monoclinic Ge2CdO2I2 (C2/m)
functional: DSH
theoretical direct gap E_g,dir: 3.369 eV

rhombohedral CdH12TeO9 (R3), at a pressure of 1.5 GPa
functional: DFT-HSE06
theoretical direct gap E_g,dir: 5.977 eV

rhombohedral lanthanum aluminate
functional: r2SCAN0
theoretical direct gap E_g,dir: 6.665 eV
experiment: band gap = 5.6 eV (perovskite)

trigonal SnCa2Te3 (P-3m1)
functional: DFT-PBEsol
theoretical direct gap E_g,dir: 1.193 eV

SnTe (Pnma), +3.6% shear strain between [010] and [001]
functional: rMS-RPBEl
remark: doubtful: the gap is so narrow that the bands may be crossed or inverted
theoretical direct gap E_g,dir: 0.537 eV
experiment: unstrained SnTe (NaCl type, Fm-3m): band gap = 0.18 eV (at L)

monoclinic K2TeBr4I2 (C2/m), (010) biaxial strain, ε = -2%
functional: DFT-HSE06
theoretical direct gap E_g,dir: 2.736 eV
directional harmonic mean hole mass ⟨1/m_h*⟩⁻¹: 1.269 mₑ
strain-induced change in total energy: 1.546 meV per atom
average in-plane stress (σ_xx + σ_yy)/2 (tensile > 0): -0.304 GPa

orthorhombic Zn3HgSe2Te2 (Pmm2)
functional: DFT-HSE06
theoretical direct gap E_g,dir: 1.258 eV

monoclinic Ag3P11 (Cm)
functional: vdW-DF3-opt1
theoretical direct gap E_g,dir: 1.181 eV